First-principles data

Compound  Space group  Method  Result
BaCuCrTe3  P21/m  HSE06  theoretical electronic band gap 0.58 eV
BiAsN  Cm  r²SCAN+rVV10  average volume per atom 29.1 Å3/atom
CaNbRh  P4/nmm  r²SCAN+rVV10  modulus of rigidity 31.4 GPa; modulus of elasticity in tension 82.6 GPa; Poisson ratio (ν) 0.31; theoretical density 6.17 g/cm3; bulk modulus under hydrostatic loading 72.8 GPa; universal anisotropy index A^U 2.1
TiNiPd3  C2/m  r2SCAN  Ti 3d projected DOS at the Fermi level (states/eV per Ti atom) 0.58; Ni 3d projected DOS at the Fermi level (states/eV per Ni atom) 0.59; Pd 4d projected DOS at the Fermi level (states/eV per Pd atom) 0.32